DFT results

ordered Hg₀.₂Cd₀.₈Te in R3m, #160 was studied in AMSET without the carriers' screening of phonons (r2SCAN's bands fitted to HSE06's, with spin-orbit coupling), where its electron mobility at n = 10¹⁹ cm⁻³ and 600 K (AMSET) equals 197 cm² V⁻¹ s⁻¹.
Within AMSET without the carriers' screening of phonons (r2SCAN's bands fitted to HSE06's, with spin-orbit coupling), Ag2AlBSe4 in I-4 is found to have an electron mobility at n = 10¹⁹ cm⁻³ and 600 K (AMSET) of 91 cm² V⁻¹ s⁻¹.
Ag2BeSiTe4 in I-4 was studied in AMSET without the carriers' screening of phonons (r2SCAN's bands fitted to HSE06's, with spin-orbit coupling), where its electron mobility at n = 10¹⁹ cm⁻³ and 600 K (AMSET) equals 49 cm² V⁻¹ s⁻¹.
Within AMSET without the carriers' screening of phonons (r2SCAN's bands fitted to HSE06's, with spin-orbit coupling), Mg2Ni3O8 in C2/m is found to have an electron mobility at n = 10¹⁹ cm⁻³ and 600 K (AMSET) of 4 cm² V⁻¹ s⁻¹.
Within AMSET without the carriers' screening of phonons (r2SCAN's bands fitted to HSE06's, with spin-orbit coupling), AgGaTeS in Cc is found to have an electron mobility at n = 10¹⁹ cm⁻³ and 600 K (AMSET) of 130 cm² V⁻¹ s⁻¹.
Within AMSET without the carriers' screening of phonons (r2SCAN's bands fitted to HSE06's, with spin-orbit coupling), Cu2O in Pn-3m is found to have an electron mobility at n = 10¹⁹ cm⁻³ and 600 K (AMSET) of 33 cm² V⁻¹ s⁻¹.
Within AMSET without the carriers' screening of phonons (r2SCAN's bands fitted to HSE06's, with spin-orbit coupling), Sn₂CdBeP₄ in I4̄, #82 is found to have an electron mobility at n = 10¹⁹ cm⁻³ and 600 K (AMSET) of 102 cm² V⁻¹ s⁻¹.